r2SCAN on HSE06 geometries gives N on O's site next to Sc on Zr's site in monoclinic ZrO2 in P21/c (charge +1, spin 1/2, on the O site with 3 Zr at a mean 2.09 Å, about C1 symmetry, nucleus: Zr with 7 O at 2.04 to 2.29 Å, 3.11 Å from the atom with the most spin) (remark: the isotropic part lacks core polarization; in a test radical the isotropic part was over 25% off the all-electron value) an axial ⁹¹Zr hyperfine coupling b (A∥ = a + 2b) of -2.83 MHz.